When an O atom (bonded to 2 In and 1 Ga; 3.54 Å from the defect) at an O vacancy holding one H (charge +1; as H on metal; the missing O was bonded to 2 In and 1 Zn; nearest metals In at 2.0 Å, In at 2.2 Å, Zn at 2.6 Å, Ga at 3.4 Å and Ga at 3.6 Å) in amorphous InGaZnO4 is calculated with LAK on r2SCAN geometries (remark: such values missed their lab check; a learned potential made the glass; includes a lasting rearrangement of the glass), the quadrupole coupling C_Q of ¹⁷O is 5.19 MHz.